Computed values

tetragonal Ga3PSb2 (No. 119); PET-OMAD-S+D3(BJ) (machine-learned potential); ΔE_f: -0.12 eV/atom
A-type Y2O3 (P-3m1); PBE; ΔE_f: -3.54 eV/atom [measured: Y2O3 (C): formation enthalpy = -1905.3 kJ/mol, or -3.9494 eV/atom (298 K)]
trigonal AgSb2AlSe5 (No. 156), atomically thin sheet, 1 layer; optB88-vdW (remark: doubtful: it includes the strain energy of another functional's geometry); ΔE_f: -0.30 eV/atom
trigonal BiAlS3 (No. 156); r2SCAN+D4 (remark: doubtful: it includes the strain energy of another functional's geometry); ΔE_f: -0.80 eV/atom
tetragonal YCd4SbS2O2 (No. 123); MACE-MPA-0 (machine-learned potential); ΔE_f: -0.85 eV/atom
rhombohedral ordered Cd0.5Zn0.5Te0.75Se0.25 (No. 160); LDA; ΔE_f: -0.31 eV/atom
InAlO3 (R32); RPBE; ΔE_f: -2.10 eV/atom
LiSbS2 (C2/c); PET-OMat-S (machine-learned potential); ΔE_f: -0.68 eV/atom
monoclinic IrSe2 (No. 12); PET-OMat-S (machine-learned potential); ΔE_f: -0.30 eV/atom
orthorhombic Ti5C2N3 (No. 71); PBE; ΔE_f: -1.42 eV/atom
trigonal NbWC (No. 156); MACE-MPA-0 (machine-learned potential); ΔE_f: -0.30 eV/atom
rhombohedral Ga4Al4N4AsP3 (No. 160); PBE; ΔE_f: -0.34 eV/atom
Sn2PtS3Se3 (Cm); PET-OMat-S (machine-learned potential) (remark: doubtful: it includes the strain energy of another functional's geometry); ΔE_f: -0.35 eV/atom
triclinic ZnCd2Hg3Te6 (No. 1); MACE-MPA-0 (machine-learned potential); ΔE_f: -0.34 eV/atom
rhombohedral ScNbC2 (No. 166); PBEsol (remark: doubtful: it includes the strain energy of another functional's geometry); ΔE_f: -0.68 eV/atom
trigonal AuCuSn2 (No. 156); PBE+D3(BJ) (remark: doubtful: it includes the strain energy of another functional's geometry); ΔE_f: -0.13 eV/atom
rocksalt ZrN (No. 225); SevenNet-0 (machine-learned potential); ΔE_f: -1.71 eV/atom [measured: formation enthalpy = -365.3 kJ/mol (fcc metal lattice, 298 K)]
monoclinic La2TaAsO8 (No. 8); MACE-MPA-0 (machine-learned potential); ΔE_f: -2.89 eV/atom
Ga3Te2Se (C2/m); PET-OMAD-S+D3(BJ) (machine-learned potential); ΔE_f: -0.33 eV/atom
TaIrTe4 (Pmn21); PET-OMat-S+D3(BJ) (machine-learned potential); ΔE_f: -0.35 eV/atom
monoclinic PbCdBr4 (No. 10), atomically thin sheet, 1 layer; rev-vdW-DF2; ΔE_f: -1.04 eV/atom
BiSb3Te6 (Pm); PET-MAD-S 1.6+D3(BJ) (machine-learned potential); ΔE_f: -0.19 eV/atom
ReTe2 (Pa-3); PBEsol (remark: doubtful: it includes the strain energy of another functional's geometry); ΔE_f: 0.21 eV/atom
Si2GeC (Cm); PBEsol; ΔE_f: 0.28 eV/atom
monoclinic LaNbO4 (No. 13); PBEsol; ΔE_f: -3.26 eV/atom
Pt2GeSi (Pmn21); PBEsol; ΔE_f: -0.61 eV/atom
TiNbRh5Cu2Al5 (P4mm); PBE (remark: doubtful: it includes the strain energy of another functional's geometry); ΔE_f: -0.70 eV/atom
orthorhombic ordered In0.25Ga0.25Al0.5P0.75As0.25 (No. 46); PET-OMAD-S (machine-learned potential); ΔE_f: -0.39 eV/atom
rhombohedral ordered LiIn0.25Ga0.75Se2 (No. 160); PBE; ΔE_f: -0.81 eV/atom
trigonal ordered Cd0.5Zn0.5S (No. 156); PET-OMAD-S (machine-learned potential); ΔE_f: -0.70 eV/atom
ferroelectric LiTaO3 (R3c); r2SCAN+D3(BJ)-ATM; ΔE_f: -2.97 eV/atom [measured: formation enthalpy = -1419.2 kJ/mol (hexagonal, 298 K)]
MgZnO2 (C2/m); LDA (remark: doubtful: it includes the strain energy of another functional's geometry); ΔE_f: -2.19 eV/atom